DFT results

PET-OMAD-S (machine-learned potential) run on Ba₂Pt₂Ga₃Sn (No. 1) finished: mean atomic volume = 23.8 Å^3/atom
SevenNet-0 (machine-learned potential) run on GaBN₂ (No. 156) finished: mean atomic volume = 8.7 Å^3/atom
rev-vdW-DF2 run on Hf₆Te₇Se₅ (No. 6) finished: mean atomic volume = 28.3 Å^3/atom
HSE06 run on Mg₃ZnS₂Se₂ (No. 6) finished: mean atomic volume = 23.6 Å^3/atom
r2SCAN run on Zr₂Pt₂AlBi (No. 122) finished: mean atomic volume = 21.5 Å^3/atom
r2SCAN run on Y₃ScC₂Se₂ (No. 156) finished: mean atomic volume = 19.3 Å^3/atom
optPBE-vdW run on Mg₄ZnCdO₆ (No. 6) finished: mean atomic volume = 10.5 Å^3/atom
HISS run on ZrRu₂SiGe (No. 107) finished: mean atomic volume = 15.7 Å^3/atom
r2SCAN run on TaNb₃Ni₁₂ (No. 71) finished: mean atomic volume = 12.0 Å^3/atom
PET-OMat-S (machine-learned potential) run on Ta₂VNi₆Zn₃ (No. 65) finished: mean atomic volume = 12.8 Å^3/atom
r²SCAN+D3(BJ) run on Ta2ZnCl6 (C2/m) finished: mean atomic volume = 20.3 Å^3/atom
LDA+U run on CdZnSiGeAs₄ (No. 82) finished: mean atomic volume = 22.5 Å^3/atom